At the r²SCAN+rVV10 on rescaled r²SCAN geometries level, a He interstitial (He_i) in Si2Zr (#63) (most stable site, He next to 5 Si, He taken from He gas) (remark: not checked against measurements) shows a dissolution energy neglecting zero-point vibrations of 3.11 eV and an E_sol incl. r2SCAN ZPE of 3.23 eV.

According to r²SCAN+rVV10, Ge/Sn co-substituted ZrO2 (monoclinic, P21/c) with cation fractions of 3.12% and 3.12%, respectively (stress-free, one quasi-random Zr30GeSnO64 cell) (remark: not checked against measurements) has a K_VRH of 185 GPa and an arithmetic mean of the Voigt and Reuss shear moduli of 82 GPa.

According to DFT-r2SCAN, an In atom (bonded to 5 O; 2.75 Å from the defect) at interstitial H (charge +1; as a hydroxyl; nearest metals Ga at 2.4 Å, In at 2.6 Å, In at 2.7 Å, In at 2.8 Å and In at 3.1 Å) in amorphous ternary oxide containing indium and gallium in a mole ratio of 3 to 1 (remark: such values missed their lab check, which had only other elements; a learned potential made the glass) has a ¹¹⁵In quadrupole coupling C_Q (eQV_zz/h) of 236 MHz and an electric field gradient asymmetry parameter of 0.56.

At the rev-vdW-DF2//r²SCAN+rVV10 level, the reaction MnI* + Cl* + HI(g) → MnI2* + HCl(g) at a top Mn atom (originally bonded to 5 Cl) on MnCl2(10-14) (1.58 nm² cell) (remark: not checked against measurements) shows a ΔE of ligand uptake of -0.09 eV.

At the DFT-r2SCAN level, Ge-doped zinc-blende ZnO (2.08% of cation sites) with 2.08% compensating cation vacancies (stress-free, one quasi-random Zn46GeO48 cell) (remark: not checked against measurements) shows a ΔE vs. wurtzite (B4) of 20.3 meV per formula unit.

According to PBEsol ΔSCF on r²SCAN+rVV10 geometries, a surface Hf atom (bonded to 6 O, and to N of the adsorbate; 1.0 Å below the adsorbate-free surface's top heavy atom) beside reacted ZrCp(NMe2)3 (turned into C11H24N3Zr (with H from the slab, on Hf and O)) on hydroxylated (001) surface of monoclinic HfO2 with 7.6 bridging OH groups per nm² (coverage 0.95 per nm²) (remark: its lab check passed, but had no case like this; other products may be lower; less sure for a transition metal in a compound) has a Hf 4f7/2 core-level shift with respect to the substrate line of 0.11 eV.

At the RPBE ΔSCF on r²SCAN+rVV10 geometries level, a C atom (bonded to 3 H and B, and to Ti of the surface; one of 2 alike) of intact adsorbed BMe3 on clean (100) surface of TiN (coverage 0.86 per nm²) (remark: not checked against measurements; the hole is probably overscreened in this small cell) shows a core-level C 1s binding-energy shift (relative to C bonded to 3 H and B in gaseous BMe3, after adding the adsorbate-free surface's work function) of -2.64 eV.

At the PBEsol ΔSCF on HSE06 geometries level, an O atom (bonded to 1 H at 0.97 Å, 1 Ga at 1.90 Å and 1 In at 2.21 Å; bonded to the added H; 6.3 Å into the amorphous In3GaZn2O8 from the interface) at W on In's site with added H (charge +4; 4.5 Å into the amorphous In3GaZn2O8 from the interface) in a stack of amorphous HfO2 on an amorphous In3GaZn2O8 substrate (remark: atoms' shifts narrowly missed their lab check; one small model of the interface; includes a wider rearrangement of the stack) shows a ΔEB(O 1s) referenced to the average line position inside the a-In3GaZn2O8 layer without the defect of 2.37 eV, a ΔE_init(O 1s) relative to the mean binding energy inside defect-free a-In3GaZn2O8 of 1.68 eV and an O 1s final-state shift, referenced to the mean peak position in the interior of the pristine amorphous In3GaZn2O8 of 0.69 eV.